DFT results

## Mg at the Σ9 (114)[1-10] symmetric tilt grain boundary in fcc Rh, one solute atom per 1.23 nm²
PBEsol results
remark: only its sign in r2SCAN was checked against measurements; the fracture surfaces are metastable
change in Griffith work of interfacial separation per solute atom (Rice-Wang, negative if embrittling), solute kept at the site where cleavage finds it: 0.20 eV

## Sn segregant at the coincidence interface between Rh(111) and β-Si3N4(0001), area per solute 1.56 nm², supercell with 25:3 surface cells, rotation angle 30°, in-plane strains in Si3N4 of 2% and 2%
r2SCAN results
remark: this method missed its lab check; an idealized interface, with no sites tried inside the Si3N4; the host has moments that may be an artifact; the fracture surfaces are metastable; includes a transfer of charge that parted faces wouldn't have
Δ(2γ_int) per solute atom in the Rice-Wang model, solute on the Si3N4 fracture surface (negative = embrittling): 0.87 eV
change in interfacial work of separation ΔW_sep per area, solute on the Si3N4 side after fracture: 0.09 J/m2

## interstitial F at the coincidence interface of RuAl(110) with O-terminated α-quartz SiO2(0001), one solute atom per 1.26 nm², matched at 10:6 surface cells, rotated by 0°, SiO2 strained by 1.1% and -1%
r2SCAN results
remark: this method missed its lab check; an idealized interface, with no sites tried inside the SiO2; the partner has distorted; may not be fully relaxed; the host has moments that may be an artifact; the interface was relaxed in a higher electronic state; the conductor would break within itself first; the fracture surfaces are metastable; the bare oxygen-rich face may have a lower form
Δ(2γ_int) per solute atom in the Rice-Wang model, solute on the RuAl fracture surface (negative = embrittling): -1.05 eV
change in interfacial work of separation ΔW_sep per area, solute on the RuAl side after fracture: -0.13 J/m2

## Mo substituting for Co at the coincidence interface of Si-terminated CoSi2(111) with β-Si3N4(0001), area per solute 0.49 nm², supercell with 4:1 surface cells, rotation angle 0°, in-plane strains in Si3N4 of -1.2% and -1.2%
r2SCAN results
remark: this method missed its lab check; an idealized interface, with no sites tried inside the Si3N4; depends on the coverage, as the cell is narrow; the fracture surfaces are metastable
Δ(2γ_int) per solute atom in the Rice-Wang model, solute on the CoSi2 fracture surface (negative = embrittling): 0.47 eV
change in interfacial work of separation ΔW_sep per area, solute on the CoSi2 side after fracture: 0.15 J/m2

## interstitial F at the coincidence interface of B20 CoSi(001) with Ti(0001), one solute atom per 1.15 nm², matched at 6:15 surface cells, rotated by 0°, Ti strained by 3.4% and -0.5%
RPBE results
remark: the same calculation in r2SCAN missed its lab check; an idealized interface, with no sites tried inside the Ti; the partner has distorted; a lower, rearranged form isn't counted; the interface was relaxed in a higher electronic state; the conductor would break within itself first
Δ(2γ_int) per solute atom in the Rice-Wang model, solute on the CoSi fracture surface (negative = embrittling): -0.53 eV

## Zr substituting for Hf at the (110) twin boundary in monoclinic HfO2, charge 0, one solute atom per 1.15 nm²
PBEsol results
remark: not checked against measurements; the cut leaves faces that lie above the crystal's plain ones
effect of solute on work of separation, per solute atom, Rice-Wang (positive = cohesion-enhancing, negative = embrittling), ground-state solute site on either fracture surface: -0.13 eV

## Rh solute at the (10-12)[1-210] symmetrical tilt grain boundary in hcp Ru, 0.69 nm² per solute atom
r2SCAN results
remark: only its sign was checked against measurements
change in Griffith work of interfacial separation per solute atom (Rice-Wang, negative if embrittling), solute kept at the site where cleavage finds it: -0.07 eV
solute-induced change in work of separation, without solute migration to a more stable surface site: -0.02 J/m2

## Al at the Σ9 symmetric tilt boundary with GB plane (114) and tilt axis [1-10] in bcc W, 0.85 nm² per solute atom
RPBE results
remark: only its sign in r2SCAN was checked against measurements
effect of solute on work of separation, per solute atom, Rice-Wang (positive = cohesion-enhancing, negative = embrittling), ground-state solute site on either fracture surface: -1.24 eV

## Ge substituted for Cu at the (211) twin boundary of θ-phase CuAl2, 0.74 nm² per solute atom
PBEsol results
remark: not checked against measurements
effect of solute on work of separation, per solute atom, Rice-Wang (positive = cohesion-enhancing, negative = embrittling), ground-state solute site on either fracture surface: -1.17 eV

## interstitial B at the coincidence interface of NiAl(110) with N-terminated wurtzite AlN(000-1), one solute atom per 0.93 nm², matched at 8:11 surface cells, rotated by 12.4°, AlN strained by 3.7% and -2.7%
r2SCAN results
remark: this method missed its lab check; an idealized interface, with no sites tried inside the AlN; the fracture surfaces are metastable; the conductor would break within itself first
Δ(2γ_int) per solute atom in the Rice-Wang model, solute on the NiAl fracture surface (negative = embrittling): -0.24 eV
change in interfacial work of separation ΔW_sep per area, solute on the NiAl side after fracture: -0.04 J/m2

## gold at the Σ5 (310)[001] symmetric tilt grain boundary in bcc molybdenum, 0.78 nm² per solute atom
RPBE results
remark: only its sign in r2SCAN was checked against measurements
effect of solute on work of separation, per solute atom, Rice-Wang (positive = cohesion-enhancing, negative = embrittling), ground-state solute site on either fracture surface: -1.60 eV

## Ti_Si substitutional defect at the coincidence-site interface of tetragonal-phase WSi2(110) and Ta-terminated WC-structured TaN(0001), area per solute 0.71 nm², supercell with 4:9 surface cells, rotation angle 0.2°, in-plane strains in TaN of 3.1% and 2.3%
r2SCAN results
remark: this method missed its lab check; an idealized interface, with no sites tried inside the TaN; the host has moments that may be an artifact; the conductor would break within itself first
Δ(2γ_int) per solute atom in the Rice-Wang model, solute on the WSi2 fracture surface (negative = embrittling): -0.52 eV
change in interfacial work of separation ΔW_sep per area, solute on the WSi2 side after fracture: -0.12 J/m2

## Ge at the Σ5 (001) twist grain boundary in fcc Cu, one solute atom per 0.64 nm²
RPBE results
remark: only its sign in r2SCAN was checked against measurements
effect of solute on work of separation, per solute atom, Rice-Wang (positive = cohesion-enhancing, negative = embrittling), ground-state solute site on either fracture surface: -0.33 eV

## interstitial B at the (211) TB in C11b-type MoSi2, 0.85 nm² per solute atom
PBEsol results
remark: not checked against measurements
effect of solute on work of separation, per solute atom, Rice-Wang (positive = cohesion-enhancing, negative = embrittling), ground-state solute site on either fracture surface: -0.85 eV

## molybdenum at the coincidence-lattice interface of iridium (111) with the nitrogen-terminated (111) face of TiN, area per solute 1.02 nm², supercell with 16:13 surface cells, rotation angle 13.9°, in-plane strains in TiN of 0.8% and 0.8%
PBEsol results
remark: the same calculation in r2SCAN missed its lab check; an idealized interface, with no sites tried inside the TiN
Δ(2γ_int) per solute atom in the Rice-Wang model, solute on the TiN fracture surface (negative = embrittling): 1.32 eV

## Pd at the coincidence interface of Ru(0001) with N-terminated TiN(111), one solute atom per 1.01 nm², matched at 16:13 surface cells, rotated by 13.9°, TiN strained by 0.3% and 0.3%
r2SCAN results
remark: this method missed its lab check; an idealized interface, with no sites tried inside the TiN
Rice-Wang change in cleavage work per impurity atom (negative when embrittling), impurity left on the Ru side of the cleaved interface: -0.45 eV
work of separation with solute minus that without, per area (solute on the Ru side of the fracture): -0.07 J/m2